Simulation summary

B2GP-PLYP-D3(BJ)//ωB97X-D3(BJ) gives the gas-phase dissociation BHCl2 → BCl2 + H (remark: not checked against measurements) a bond dissociation energy at 0 K of 4.38 eV.
r²SCAN-D4//ωB97X-D3(BJ) predicts that the loss of one Mn atom from Mn(O₂CH) to give O₂CH in the gas phase (remark: not checked against measurements) has a bond dissociation energy at 0 K of 4.03 eV.
r²SCAN-D4//ωB97X-D3(BJ) gives the removal of one iodine atom from an isolated YI₂ molecule to leave YI (remark: not checked against measurements) a bond dissociation energy at 0 K of 4.01 eV.
B2GP-PLYP-D3(BJ)//ωB97X-D3(BJ) predicts that the removal of one iodine atom from an isolated TiCl₂I molecule to leave TiCl₂ (remark: not checked against measurements) has a bond dissociation energy at 0 K of 3.08 eV.
CCSD(T)//ωB97X-D3(BJ) predicts that the removal of one hydrogen atom from an isolated SiHFCl₂ molecule to leave SiFCl₂ (remark: not checked against measurements) has a bond dissociation energy at 0 K of 4.05 eV.
ωB97M-V//ωB97X-D3(BJ) predicts that the removal of one nitrogen atom from an isolated H₂CN molecule to leave CH₂ (parent molecule: methaniminyl radical) (remark: not checked against measurements) has a bond dissociation energy at 0 K of 6.50 eV.
PBE0-D3(BJ)//ωB97X-D3(BJ) gives the removal of one hydrogen atom from an isolated AsH₂I molecule to leave AsHI (remark: not checked against measurements) a bond dissociation energy at 0 K of 2.82 eV.
r²SCAN-D4//ωB97X-D3(BJ) gives the splitting of PO(g) into atomic phosphorus and atomic oxygen (remark: not checked against measurements) a bond dissociation energy at 0 K of 6.09 eV.
CCSD(T)//ωB97X-D3(BJ) predicts that the gas-phase dissociation GeHMe → GeMe + H (remark: not checked against measurements) has a bond dissociation energy at 0 K of 2.92 eV.
ωB97M-V//ωB97X-D3(BJ) gives the gas-phase dissociation SiN → Si + N (parent molecule: silicon mononitride) (remark: not checked against measurements) a bond dissociation energy at 0 K of 4.58 eV.
CCSD(T)//ωB97X-D3(BJ) predicts that the gas-phase dissociation 4-NCC6H4NH2 → C7H4N (SMILES N#Cc1cc[c]cc1) + NH2 (parent molecule: 4-aminobenzonitrile) (remark: not checked against measurements) has a bond dissociation energy at 0 K of 4.50 eV.
CCSD(T)//ωB97X-D3(BJ) gives the gas-phase dissociation NbO(OMe) → NbO + OCH3 (remark: not checked against measurements; some of this molecule's thresholds have a large triples correction) a bond dissociation energy at 0 K of 4.24 eV.
B2GP-PLYP-D3(BJ)//ωB97X-D3(BJ) gives the removal of one fluorine atom from an isolated C₂F₅ molecule to leave CF₃CF (parent molecule: pentafluoroethyl radical) (remark: not checked against measurements) a bond dissociation energy at 0 K of 4.82 eV.
PBE0-D3(BJ)//ωB97X-D3(BJ) gives the removal of one chlorine atom from an isolated SiCl₂(OH) molecule to leave SiCl(OH) (remark: not checked against measurements) a bond dissociation energy at 0 K of 2.87 eV.
r²SCAN-D4//ωB97X-D3(BJ) gives the gas-phase dissociation GeCl2(OMe) → GeCl(OMe) + Cl (remark: not checked against measurements) a bond dissociation energy at 0 K of 2.05 eV.
B2GP-PLYP-D3(BJ)//ωB97X-D3(BJ) predicts that the gas-phase dissociation SnMe3(SiMe3) → SnMe3 + SiMe3 (remark: not checked against measurements) has a bond dissociation energy at 0 K of 2.98 eV.